Computed values

Compound & Space group & Functional & Volume [Å³/atom] \\
\hline
Au$_2$GeO$_3$ & Imm2 & DFT (PBEsol) & 15 \\